Q: What does DFT-r2SCAN give for triclinic Mg2In5Ga2 in P-1?
A: The unscreened plasma energy of free electrons is 6.95 eV, the least unscreened plasma energy over polarisations is 6.22 eV, the lowest plasmon is 11.66 eV, the plasmonic quality −ε1/ε2 at 633 nm is 1.5, the sunlight absorbed by an opaque piece is 15 % and the daylight through a 10 nm film is 15 %.

Task: estimate the DFT-r2SCAN result for rhombohedral La3Ni8Ag in R3m.
Answer: unscreened plasma energy of free electrons 1.89 eV, least unscreened plasma energy over polarisations 1.74 eV, lowest plasmon 11.44 eV, sunlight absorbed by an opaque piece 41 %, daylight through a 10 nm film 20 % and width of hyperbolic range 0.00 eV